compound  space group  functional  result
Pd₆RhNi  #123  r2SCAN  Bader volume averaged over Ni sites 11.3 Å3; Bader volume averaged over Rh sites 14.7 Å3; Bader volume averaged over Pd sites 14.9 Å3
SrZrZn4  P6/mmm  r2SCAN  Bader volume averaged over Sr sites 21.3 Å3; Bader volume averaged over Zr sites 15.8 Å3; Bader volume averaged over Zn sites 21.9 Å3